DFT results

Ru(0001) with a (2×2) overlayer of 0.25 ML O in hcp hollow sites, reaction HfCl4 → HfCl3* + Cl* at a full inhibitor layer of (dimethylamino)trimethylsilane (bound by SiMe3(NMe2) → SiC3H9* + C2H6N*; 1.1 per nm²), less one molecule per cell,, 1.76 nm² supercell / r²SCAN+rVV10 (remark: not checked against measurements) / ETS − E(separated reactants): -2.43 eV / surface reaction barrier starting from the adsorbed state: 0.59 eV / inhibitor-induced shift in transition-state energy (inhibited minus uninhibited surface, each at its best site): -0.12 eV / reaction energy from the separated reactants to the adsorbed products: -2.72 eV